CaMn2N2 in P4_2/nmc; r2SCAN meta-GGA; magnetic moment per atom 0.0 μB per atom